Cu3Mn(SeO3)4 (space group P-1, No. 2) by r2SCAN+U -> site moments (Mn) 4.11 μB
GdCuIn (space group P-62m, No. 189) by r²SCAN -> site moments (Gd) 7.21 μB
Na2Cu2TiSe4 (space group C2/m, No. 12) by r²SCAN -> site moments (Ti) 0.18 μB
Rb2U2Se5 (space group Cmce, No. 64) by r2SCAN+rVV10 -> site moments (U) 2.01 μB